vacancy-ordered double perovskite cesium hexachlorotungstate(IV), (1 1 0) slab, 14.3 Å film
functional: DFT-r2SCAN
computed band gap: 0.00 eV

alpha-gallium sesquioxide (R-3c), (0001) slab, 11.2 Å film
functional: DFT-r2SCAN
computed band gap: 3.45 eV
measured: bulk Ga2O3 (α, corundum, R-3c): band gap 5.1 eV